Crystal	Symmetry	Case	Method	Remark	Result
fcc Ir(111)/TiN(001)/fcc Ir(111) junction with 4 atomic layers of rock-salt TiN	-	bottom layer first, near-coincidence cell with 16, 11 and 16 surface unit cells, strain no more than 2.4%, twist angles between neighbouring crystals' close-packed directions θ1 = 4°, θ2 = 4°, parallel lead orientations (no twin)	DFT-r2SCAN	an idealized interface; a lower structure may exist	bottom Ir net Bader charge per unit interface area -2.5 e/nm²; TiN net Bader charge per unit interface area 5.0 e/nm²; net Bader charge per unit area of the upper Ir -2.5 e/nm²
O interstitial in amorphous Ga-Zn-O (Ga:Zn = 5:1)	-	site relaxing to an O–O peroxide dimer in the 0 charge state, with neighbors Ga at 1.88 Å and Zn at 2.33 Å on one end, Ga at 1.96 Å and Zn at 2.05 Å on the other	DFT-HSE06	a learned potential made the glass; not checked against measurements, and a related check on crystals missed; one site in one model	ε(0/−2) − Ev 2.06 eV
amorphous indium gallium zinc oxide with an atomic ratio of In:Ga:Zn = 10:1:1	-	O atom (bonded to 2 In and 1 Ga; 2.83 Å from the defect) at an O vacancy holding two H (charge 0; as two H on metals; the missing O was bonded to 3 In; nearest metals In at 1.7 Å, In at 2.3 Å, In at 2.3 Å, In at 3.1 Å and In at 3.6 Å)	LAK on r²SCAN geometries	such values missed their lab check; a learned potential made the glass	nuclear quadrupole coupling constant C_Q of ¹⁷O 6.00 MHz
SiO2(0001) (α-quartz, 9.7 geminal SiOH/nm²)	-	ordered monolayer of the aminosilane C15H35NSi (O-H* + R-SiMe2(NMe2) → O-SiMe2R* + HNMe2, R = undecyl), 1.95 molecules per square nanometre, with 2 in the computational cell	rev-vdW-DF2	this kind of calculation missed its lab check; such tilts were far too large	mean chain tilt from the substrate normal 66 degrees
Mo3Si-on-Mo3Si(110) thermal ALD (Si-terminated starting surface, MoOCl4 pulse then SiH3N(CH3)2 pulse)	-	doses: 10 Pa for 2 s then 100 Pa for 10 s, with 5 s purges	a mean-field microkinetic model on RPBE//rev-vdW-DF2 (worse than guessing on published processes)	this model missed its lab check; some by-products' volatility is assumed; saturation is unsure, as dense layers rebuild the surface; etching; that may be false, as this functional puts deposition too far uphill; the amount may depend on the film's assumed reach; etching may be this functional's error	net Mo GPC at 300 °C -11 atoms/nm²; net Si GPC at 300 °C -3.8 atoms/nm²; net Mo GPC at 400 °C -11 atoms/nm²; net Si GPC at 400 °C -3.8 atoms/nm²
gallium-doped Si3Ge (P-4m2) containing 7.5×10²⁰ cm⁻³ of substitutional Ga_Si (2.08% of that sublattice)	-	ordered alloy, periodic array of neutral dopants, site beside 2 Si and 2 Ge, at the undoped r2SCAN lattice, site symmetry mm2, no spin-orbit coupling	HSE06 on r²SCAN geometries	not checked against measurements	calculated intrinsic band gap of the host material 0.907 eV
O-covered Mo(110) (0.50 ML, threefold sites, 2×1)	-	surface Mo atom (bonded to O and 10 Mo, and to Cl of the adsorbate; 1.1 Å below the adsorbate-free surface's top heavy atom; one of 4 alike) beside reacted MoOCl4 (split into Cl3MoO (on Mo and O) and Cl (on Mo)), at a coverage of 0.89/nm²	r²SCAN+rVV10	other products may be lower	molybdenum–oxygen bond length 2.15 Å; smallest bond length d(Mo–Mo) 2.57 Å; max. Mo-Mo bond distance 3.24 Å; Mo(surface)-Cl(adsorbate) bond distance 2.58 Å
the gas-phase ion-pair formation e⁻ + ScCl3(C2H4) → ScCl3⁻ + C2H4⁺ + e⁻	-	-	r²SCAN-D4//ωB97X-D3(BJ)	not checked against measurements	thermochemical threshold Eth(0 K) 9.18 eV
beta-Ga2O3	C2/m	N on O's site next to interstitial H, in its lowest form at each charge	DFT-HSE06	the pair may not be bound; its two charges lie on unlike sites or axes; not checked against measurements	ε(+3/+2) − Ev 0.88 eV; pressure coefficient of the energy separation from the VBM up to the (+3/+2) level -13 meV/GPa; pressure coefficient of the (+3/+2) transition level relative to the conduction band, as depth below the CBM 59 meV/GPa
RhPb	P6/mmm	r2SCAN structure	r²SCAN + Boltzmann transport with a constant mean free path	this method missed its lab check; so anisotropic that a polycrystal's value can lie far from the mean	apparent carrier density 1/(e·abs(⟨RH⟩)) at 295 K 0.798 ×10²² cm⁻³
the gas-phase dissociation Co(MeCp)(CO)2 → Co(MeCp)(CO) + CO	-	-	ωB97M-V//ωB97X-D3(BJ)	not checked against measurements; the double hybrid and the other functionals disagree	bond dissociation energy at 0 K 1.16 eV
C54 TiSi2	Fddd	Ag on Ti's site	DFT-r2SCAN	not checked against measurements	lowest eigenvalue of the elastic dipole tensor (positive for lattice expansion) 0.9 eV; intermediate principal elastic dipole component (sign convention: positive = expansive) 5.5 eV; largest eigenvalue of the defect force-dipole tensor (positive when the defect expands the lattice) 6.2 eV
calcium monosilicide (CaSi)	Cmcm	exchange of a host Si atom with a neighboring Si vacancy, 2.44 Å hop along (0, -0.14, -0.5) in fractional coordinates	RPBE + a wind-force scattering model	the same calculation in r2SCAN missed its lab check	electromigration wind-force coefficient K, Z*_wind × ρ, with j parallel to the jump vector (negative = force in the direction of electron flow) -419 μΩ·cm
gaseous ZnF(OH)	-	name: fluoro(hydroxo)zinc	ωB97M-V without VV10//ωB97X-D3(BJ)	-	μ 1.94 D
the reaction SiCl(CH3)3* → Si(CH3)3* + Cl* on Ir(111)	-	-	harmonic transition-state theory on RPBE//rev-vdW-DF2	-	log10 of the reverse reaction rate per site in s⁻¹ at unit coverages and 300 °C 1.5; log10 of the reactive sticking coefficient at 300 °C -17.0
Si–N bond cleavage by F⁻ in the silicon nitride cluster model Si(NH2)2(OH)-NH2 in aqueous solution	-	3 extra explicit H2O, [etchant] = 1 M, associative pathway	DLPNO-CCSD(T)/CBS//B3LYP-D4 plus ωB97M-V/SMD solvation	this method missed its lab check	Gibbs free energy of the reactant complex relative to the separated reactants at 25 °C 18.0 kJ mol⁻¹; G(TS1) − G(separated reactants) for Si–F formation at 25 °C 65.6 kJ mol⁻¹; Gibbs free energy of the first intermediate (adduct) relative to the separated reactants at 25 °C 42.8 kJ mol⁻¹; relative free energy of the second transition structure (H transfer) at 25 °C, with the sum of the isolated reactants set to zero 49.9 kJ mol⁻¹; second-intermediate free energy referenced to the free reactants (adduct, 25 °C) 37.6 kJ mol⁻¹; Gibbs free energy of TS3 (Si-N bond cleavage and H transfer) relative to the separated reactants at 25 °C 42.1 kJ mol⁻¹
gaseous Mo(CO)(NO)	-	name: carbonyl(nitrosyl)molybdenum	r²SCAN-D4//ωB97X-D3(BJ)	the quartet is spin-contaminated, so the true gap may differ much; a ground state's spin is unsure	E_elec(S = 3/2) − E_elec(S = 1/2) 0.16 eV
reaction MoO2Br2* + Si* → MoO2Br* + SiBr* on Si-terminated hexagonal MoSi2(10-11)	-	-	harmonic transition-state theory on optB88-vdW//rev-vdW-DF2	the same calculation in rev-vdW-DF2 missed its lab check on barriers	log10(kf/s⁻¹) at 200 °C, per site at unit coverages 3.8; log10(kf/s⁻¹) at 300 °C, per site at unit coverages 5.3; log10(kf/s⁻¹) at 400 °C, per site at unit coverages 6.4; log10 of the reverse reaction rate per site in s⁻¹ at unit coverages and 300 °C 2.5
adsorbed H2O on hydroxylated bixbyite-type In2O3(111), 3.4 bridging OH/nm²	-	molecular adsorbate, areal density 0.56 nm⁻²	r²SCAN+rVV10 in VASP	not checked against measurements	E_ads (negative for stable adsorption) -1.16 eV
a-Al2O3 (7.2 OH/nm²)	-	reaction O-H* + Si3H8 → O-SiH2(SiH3)* + SiH4, cell footprint 1.11 nm²	ωB97M-V//r²SCAN+rVV10	r2SCAN+rVV10 missed its lab check on barriers; a higher saddle may lie on the way; includes a surface proton's move; one patch of a glass that a learned potential made; other bonds change too; the slab has a lower form	reaction barrier from the adsorbed state 1.14 eV
a-Si:H (10% H, H12Si108 cell)	-	one H2O molecule	transition-state theory on r²SCAN on r²SCAN+rVV10 geometries	not checked against measurements; a learned potential made the glass; may hold only below about 10^4 Pa; for the intact gas, which may also react with the glass; uncertain by an order of magnitude or more; a real film may be far more permeable; in some cells the gas is partly an ion, which semilocal DFT favours, or a lower path may be missing, or what the saddle joins is unconfirmed, or one of the path's saddles is unconfirmed, so the barrier may be too low	log10 of the permeability coefficient in mol/(m·s·Pa) at infinite dilution and 25 °C, median over 5 simulation cells -63.4
gas-phase reaction cyclo[C(CH(CH3)2)CH2CH2C(CH3)CHCH] → cyclo[C(CH(CH3)2)CHCH2C(CH2)CHCH] + H2	-	-	r²SCAN+rVV10//PBE0-D3(BJ)	not checked against measurements	molar enthalpy of reaction at 298 K 118.0 kJ mol⁻¹
mixed adlayer of H2S, SH and H on sphalerite-structure ZnS(110), formed by adsorbing one molecule per top-layer Zn and dissociating a third of the molecules	-	band of the wag of SH2 bonded to Zn (the lower in wavenumber of 2 such; 3 modes per cell), cell covering 1.2 square nanometres	r²SCAN+rVV10	-	intensity-weighted ⟨ν̃_harm⟩ 505 1/cm; harmonic wavenumber with deuterium substituted for hydrogen 368 1/cm
rutile TiO2	P42/mnm	Cu on Ti's site, charge +2, spin 5/2, about C1 symmetry, nucleus: O with 2 Ti at 1.90 Å and 1 Cu at 1.95 Å, 1.95 Å from the atom with the most spin	r²SCAN on HSE06 geometries	a lower, rearranged state exists; in a test radical the isotropic part was over 25% off the all-electron value	isotropic hyperfine interaction with the oxygen-17 nucleus -11.1 MHz; axial component of the ¹⁷O hyperfine tensor, (A∥ − A_iso)/2 -4.44 MHz